Calculated properties

TiSb2 [I4/mcm, tetragonal], point defect Mo_Ti, on 1 of 8 sublattice sites
functional: r2SCAN meta-GGA
electronic density of states near the Fermi level (within about 0.4 eV): 0.476 states/eV per atom

ZnCdNi4O8 [F-43m, cubic]
functional: WC
electronic density of states near the Fermi level (within about 0.4 eV): 0.510 states/eV per atom
spin polarisation near the Fermi level: 79.00 %
highest spin magnetic moment among all atomic sites: 0.747 μ_B

Nb4AlC3 MAX phase
functional: vdW-DF-cx
electronic density of states near the Fermi level (within about 0.4 eV): 0.291 states/eV per atom

WGeSi [I4mm, tetragonal], point defect Sn_Ge, on 1 of 9 sublattice sites
functional: r2SCAN meta-GGA
electronic density of states near the Fermi level (within about 0.4 eV): 0.156 states/eV per atom

InGaAsSb [R3m, rhombohedral], at a (0001) biaxial strain of +1.5%, indices referred to the ordered structure's axes
functional: DFT-LDA
electronic density of states near the Fermi level (within about 0.4 eV): 0.115 states/eV per atom

WP [P6_3mc, hexagonal], (10-10)-oriented surface, 5.2 Å thick film
functional: WC
electronic density of states near the Fermi level (within about 0.4 eV): 0.575 states/eV per atom

GaAlNP [Pmm2, orthorhombic], -0.5% biaxial strain in the (001) plane, {001} in the parent tetragonal cell
functional: GGA-PBE
remark: doubtful
electronic density of states near the Fermi level (within about 0.4 eV): 0.049 states/eV per atom

ZrTa2C3 [C2/m, monoclinic]
functional: GGA-PBE
electronic density of states near the Fermi level (within about 0.4 eV): 0.293 states/eV per atom